Calculated properties

[DFT (PBEsol)] 3-atom W cluster on chlorinated monoclinic HfO2(-111), with 2.3 terminal Cl and 6.9 bridging Cl per nm², lowest-energy configuration found, surface reaction allowed (remark: the same calculation in r2SCAN+rVV10 missed its lab check; may include a change of the surface itself; it reacts with the surface, and a lower structure may well be missing): average adatom–adatom binding energy per atom of the cluster, isolated-adatom reference (positive = attractive) = 1.27 eV
[DFT-LDA] wurtzite GaN with Ca on 16.7% of the cation sites and Ti on 16.7% of the cation sites, (0001) film at +2% biaxial strain, one quasi-random Ga32Ca8Ti8N48 cell (remark: the same calculation in r2SCAN+rVV10 missed its lab check): ion-clamped dielectric constant perpendicular to c = 6.63, electronic contribution-only relative permittivity ε_∞,33, 3 ∥ c = 6.74
[BEEF-vdW on rescaled rev-vdW-DF2 geometries] S_Si defect at a site 2.1 Å beneath the Ru/Si-terminated (110) surface of CsCl-structured RuSi (remark: the same calculation in rev-vdW-DF2 missed its lab check on pure metals): S-for-Si substitutional energy with μ(S) = E(H2S, gas) − E(H2, gas) and μ(Si) = E(solid Si) per atom = 2.03 eV, segregation energy E_seg with respect to the same type of site at a depth of 4.2 Å (negative if this site is favoured) = -0.21 eV
[LAK on r2SCAN geometries] non-crystalline In–Ga–Zn oxide with [In]:[Ga]:[Zn] = 5:1:6, O atom (neighbours Zn at 1.98 Å (which has 4 O), Zn at 1.98 Å (4 O), Zn at 2.04 Å (4 O), In at 2.09 Å (5 O); 3.14 Å from the defect) at an O vacancy holding one H (charge +1; as H on metal; the missing O was bonded to 1 In, 1 Ga and 1 Zn; nearest metals Zn at 1.8 Å, Ga at 2.0 Å, In at 2.7 Å, Zn at 3.3 Å and Zn at 3.4 Å) (remark: such values missed their lab check; a learned potential made the glass): ¹⁷O quadrupolar coupling constant C_Q = 2.12 MHz, η (EFG) = 0.68
[rev-vdW-DF2] saddle point for C migration into the Al/Rh-terminated (110) surface of RhAl, C coverage 1.3 atoms/nm², between the most stable surface site and the most stable subsurface site up to 2.15 Å deep: largest host-lattice atomic displacement u_max = 1.13 Å, elastic energy of the host crystal = 1.58 eV
[scalar-relativistic PBE0] isolated neutral Na–Lu atom pair, lowest-energy state found, classical scattering from the repulsive branch, as a function of c.m. collision energy (remark: not checked against measurements): momentum transfer cross-section σ_mt at a collision energy of 100 eV = 3.57 Å², momentum transfer cross-section σ_mt at a collision energy of 300 eV = 2.05 Å², momentum transfer cross-section σ_mt at a collision energy of 1000 eV = 1.06 Å², momentum transfer cross-section σ_mt at a collision energy of 3000 eV = 0.530 Å²
[one-shot HSE06 on r2SCAN+rVV10 orbitals and geometries] freestanding (101)-oriented Hf0.5Zr0.5O2 thin film 8 cation layers thick, cut from the ferroelectric orthorhombic Pca2_1 phase, polar c axis, layer-by-layer Hf/Zr ordering, 5 adsorbed H2O per face per 37 Å² surface unit cell (remark: the same calculation in r2SCAN+rVV10 missed its lab check; includes the effect of the field from its faces' net charge): average adsorption energy E_ads per H2O molecule, referenced to the clean slab (negative if favourable) = -1.038 eV
[ωB97M-V//ωB97X-D3(BJ)] the gas-phase dissociation SiH3O⁺ (rearranged) → SiH3⁺ + O, parent molecule: siloxy radical (remark: not checked against measurements): ΔE of dissociation at 0 K = 6.50 eV
[r2SCAN+rVV10] benzene adsorbed on β-Si3N4(0001) with 6.0 F and 6.0 NH per nm², coverage 0.67 × 10¹⁴ cm⁻², molecular state: distortion energy of the surface on adsorption = 0.01 eV, molecular deformation energy on adsorption = 0.00 eV, ΔE_int of the deformed adsorbate and slab = -0.43 eV, ΔE_c,nl on adsorption (nonlocal dispersion term) = -0.27 eV
[HSE06 + Boltzmann transport with a constant mean free path] TiAs2 in Pnnm, no. 58, DFT-r2SCAN optimised structure, c_0 < a_0 < b_0 (remark: the same calculation in r2SCAN missed its lab check; so anisotropic that a polycrystal's value can lie far from the mean): ordinary low-field Hall coefficient R_H for B ∥ a at 295 K (negative for electrons) = 2.13 ×10⁻¹⁰ m³/C, ordinary low-field Hall coefficient R_H for B ∥ b at 295 K (negative for electrons) = -2.18 ×10⁻¹⁰ m³/C, initial slope dρ_H/dB of the ordinary Hall resistivity at 295 K for B ∥ c (negative if electron-like) = -49.6 ×10⁻¹⁰ m³/C, orientationally averaged weak-field ordinary Hall coefficient at 295 K = -16.6 ×10⁻¹⁰ m³/C
[r2SCAN on HSE06 geometries] wurtzite GaN in P63mc, no. 186, vacancy–silicon defect pair (V_Ga–Si_Ga), charge 0, spin 1, about C1 symmetry, nucleus: Ga with 4 N at 1.91 to 1.99 Å, 5.15 Å from the atom with the most spin (remark: the ground state is unsure): ⁶⁹Ga quadrupole coupling constant = -14.8 MHz, net spin within the atom's Voronoi cell = -0.007 electrons
[r2SCAN ΔSCF] non-crystalline In–Ga–Zn oxide with [In]:[Ga]:[Zn] = 10:1:1, In atom (with a share of the trapped electrons; neighbours O at 2.07, 2.08 and 2.20 Å; nearest metal Zn at 3.06 Å; 2.7 Å from the defect) at interstitial H (charge -1; as a hydroxyl; nearest metals In at 2.6 Å, In at 2.6 Å, In at 2.6 Å, In at 2.7 Å and In at 3.4 Å) (remark: not checked against measurements; a learned potential made the glass; it may ionize in a larger cell; metals trap two of the electrons, and in HSE06 such forms are almost never as stable as charge +1; without the cell's charged background, about 0.2 eV higher per unit of positive charge): In 3d core-level shift (CLS) from the mean In binding energy in the pristine film = -0.74 eV
[transition-state theory on r2SCAN+rVV10] OH-covered Cu2O(100) (5.6 bridging OH per nm²), a model for native Cu oxide, reaction MoO2Br2 → MoO2Br* + Br* (with one of the surface's OH pulled off it and onto the Mo), at a gas pressure of 10 Pa, in a 1.43 nm² simulation cell (remark: this method missed its lab check on sticking probabilities; an electron probably moves on adsorption; the product can fall back, so it assumes a further step that takes 1 s): log₁₀ of the net reaction rate per surface site (s⁻¹) at 150 °C, side reactions ignored = 4.1, log₁₀ of the net reaction rate per surface site (s⁻¹) at 250 °C, side reactions ignored = 3.5, log₁₀ of the net reaction rate per surface site (s⁻¹) at 350 °C, side reactions ignored = 1.1, log₁₀ of the net reaction rate per surface site (s⁻¹) at 450 °C, side reactions ignored = -0.9
[r2SCAN+rVV10] bare W(110), reaction Zr(NMe2)4 → C8H23N4Zr* + H* (by C-H scission; Zr(NMe2)4 = tetrakis(dimethylamido)zirconium) at a full inhibitor layer of acetylacetone (enol) (bound by Hacac → C5H7O2* + ½ H2; 2.7 per nm²), less one molecule per cell,, 1.48 nm² cell (remark: not checked against measurements): apparent activation energy relative to the separated reactants = -0.63 eV, barrier height measured from the adsorbed state = 0.28 eV, TS energy on the inhibited surface relative to that on the uninhibited surface, each at its best site = 3.15 eV, reaction energy with the products still adsorbed, referenced to the separated reactants = -1.76 eV
[RPBE//rev-vdW-DF2] reaction 1/2 [RhCl(PF3)2]2(g) + 1/2 Zn(C2H5)2(g) → Rh(s) + 1/2 ZnCl2(g) + 2 PF3(g) + 1/2 C2H4(g) + 1/2 C2H6(g) (remark: this method missed its lab check, putting depositions too far uphill): ZPE-uncorrected reaction energy (electronic energies only) = 0.12 eV, free energy change of the reaction at 200 °C, 1 bar of each gas = -1.86 eV, free energy change of the reaction at 300 °C, 1 bar of each gas = -2.23 eV, free energy change of the reaction at 400 °C, 1 bar of each gas = -2.59 eV
[LAK on r2SCAN geometries] a-InGaZnO4 (low density, 5.24 g/cc), O atom (neighbours Zn at 1.92 Å (which has 4 O), Zn at 1.99 Å (4 O), In at 2.03 Å (4 O), Zn at 2.32 Å (4 O); 3.57 Å from the defect) at an O vacancy holding one H (charge 0; as H on metal; the missing O was bonded to 2 In and 2 Zn; nearest metals In at 1.8 Å, In at 2.2 Å, Zn at 2.3 Å, Zn at 2.5 Å and Ga at 4.0 Å) (remark: not checked against measurements; a learned potential made the glass; this form is never the stable one in HSE06): Fermi contact coupling A_iso of ¹⁷O = -48.1 MHz, smallest-magnitude principal value of the ¹⁷O hyperfine tensor = -37.9 MHz, ¹⁷O HFC tensor principal value of intermediate magnitude = -38.3 MHz, largest-magnitude ¹⁷O A-tensor principal component = -68.1 MHz
[DFT (PBEsol)] pseudomorphic Os on Rh(111) (remark: the same calculation in r2SCAN+rVV10 missed its lab check on wetting): energy per atom to add ML 1, referenced to strain-free bulk metal (negative if wetting) = 0.42 eV, differential formation energy per atom of monolayer 2 (reference: unstrained bulk metal) = -0.07 eV, differential formation energy per atom of monolayer 3 (reference: unstrained bulk metal) = 0.05 eV, change in surface energy on adding the first monolayer, relative to the bulk metal = 1.10 J/m², average energy per atom to desorb the whole first monolayer as free atoms = 9.04 eV, energy change per atom on swapping the first monolayer with the substrate's outermost layer = -0.40 eV
[DFT-LDA] Zn-Mo co-doped h-BN-like AlN (6.25% Zn, 2.08% Mo of cation sites), constrained to be planar, zero external stress, random alloy modelled by one Al44Zn3MoN48 SQS (remark: not checked against measurements): energy above the wurtzite phase = 170.5 meV per formula unit
[DFT (r2SCAN)] non-crystalline In–Ga–Zn oxide with [In]:[Ga]:[Zn] = 2:1:1, O atom (of those within 4 Å) whose 1s level changes most at an O vacancy holding one H (charge +1) (remark: such values missed their lab check; a learned potential made the glass; some sites include a lasting rearrangement of the glass): unsigned ¹⁷O QCC (C_Q), avg. of the 4 O(3 In, 1 Ga) sites = 2.39 MHz
[LC-ωPBE + transition-state theory with a kT/h prefactor] an As dangling bond (backed by one Al, one Ga and one In) near the interface of Al2O3 on As-terminated In0.5Ga0.5As(001), 1.0 Å into the In0.5Ga0.5As from interface 2, the lower As-terminated (001) face of In0.5Ga0.5As against Al2O3, total charge 0, reaction: As• + NH3 → As-NH2 + H (remark: one path at one site in one model; the dangling bond's spin starts on another atom; the bonds that change differ from those named; the released atom ends up bonded, not free; not checked against measurements): order of magnitude, log10(k/s⁻¹), of the forward rate with zero-point vibrational energy correction at 125 °C = 1.7, order of magnitude, log10(k/s⁻¹), of the forward rate with zero-point vibrational energy correction at 400 °C = 6.5, common logarithm of the zero-point-corrected back-reaction rate in s⁻¹ at 125 °C = -7.6, common logarithm of the zero-point-corrected back-reaction rate in s⁻¹ at 400 °C = 1.0
[DFT (r2SCAN)] a Ge dangling bond (backed by two Ge and one O) near the interface of GeO2 on Ge(001), 0.9 Å into the Ge from interface 1, total charge 0, reaction: Ge-H → bare Ge + H on a nearby anion (remark: one path at one site in one model; not checked against measurements): ΔE‡ (forward) = 0.80 eV, backward barrier = 0.05 eV, reaction energy, ΔE = 0.75 eV
[optB88-vdW//rev-vdW-DF2] AlH2(acac) adsorbed on Ir(111), acac: acetylacetonate (remark: the same calculation in rev-vdW-DF2 missed its lab check; a bond is so stretched that an adsorbate may be little more than its pieces): E_ads (negative if bound) = -3.71 eV, formation energy referenced to solid Al and gas-phase CH4, H2O and H2 = 0.18 eV
[DD-r2SCAN + one-dimensional multiphonon theory with HSE06 coupling] diamond cubic Si, substitutional zinc impurity (Zn_Si), total spin moment of 1 μB in the -1 charge state and 0 μB in the -2 charge state (remark: the carrier changes its orbital on the way; this level is far from its measurements; from an extrapolated curve; other routes probably dominate; such values missed their lab check badly, and real capture can be far faster): direct nonradiative multiphonon hole capture cross section at room temperature, initial charge state -2 = 6.1e-19 cm²
[HSE06 ΔSCF] amorphous SiO2 film on amorphous InGaZnO4, Zn atom (bonded to 4 O at 1.86 to 2.17 Å; 4.3 Å from the defect's centre; 1.3 Å into the amorphous InGaZnO4 from the interface) at an O vacancy with added H (charge +3; 1.2 Å into the amorphous InGaZnO4 from the interface) in a stack (remark: atoms' shifts narrowly missed their lab check; one small model of the interface; includes a wider rearrangement of the stack; atoms move off their sites; the passivant doesn't stay bonded at the defect): Zn 2p binding energy shift with respect to the same atom without the defect = 1.19 eV